compound & space group & method & remark & E_mix (ref. In2Al3P4As and In2Ga3P4As, both Imm2) [meV/atom] \\
\hline
ordered In0.4Al0.2Ga0.4P0.8As0.2 & Cm & DFT-LDA & doubtful: it includes the strain energy of another functional's geometry & -0.671 \\